With DFT-LDA, we obtain for rhombohedral Sc2Ru3Co [R-3m] (uniaxial strain ∥ [0001]: +2%, transverse dimensions constant) a net magnetization of 0.0 μB/atom. Calculations on PtAg3Ga4 [R3] with SevenNet-l3i5 (machine-learned potential) (remark: without LO-TO splitting) yield an ω_max(Γ) of 219 cm-1.